First-principles data

Calculations on a pair made of S at the O position and interstitial O in m-HfO2 (defect charge -2, O site with CN = 3, host d(O–Hf) = 2.04–2.14 Å) with r2SCAN (remark: such values missed their lab check) yield an initial-state O 1s BE shift vs. pristine bulk (one atom, 3.3 Å from defect center) of -0.61 eV, an initial-state ΔEB(O 1s), defective minus perfect crystal, for a single atom 3.4 Å from the defect centre (lower signed value of 2 site types there) of -0.56 eV, an initial-state chemical shift of the oxygen 1s binding energy, referenced to the perfect lattice, for the atom with the higher value of 2 distinct kinds lying 3.4 Å from the centre of the defect of -0.30 eV, an initial-state O 1s BE shift vs. pristine bulk (one atom, 3.8 Å from defect center) of -0.49 eV, an initial-state O 1s BE shift vs. pristine bulk (one atom, 3.9 Å from defect center) of -0.47 eV and an initial-state O 1s BE shift vs. pristine bulk (one atom, 5.7 Å from defect center) of -0.63 eV.